Task: estimate the LDA against the same structure relaxed again result for aluminum arsenate (I4_1md) (compare: structure).
Answer: energy in LDA above the lower structure in its try's report -90 meV per atom

Q: What does LDA against the same structure relaxed again give for LiAlO2 (Pnma) (compare: structure)?
A: The energy in LDA above the lower structure in its try's report is 33 meV per atom.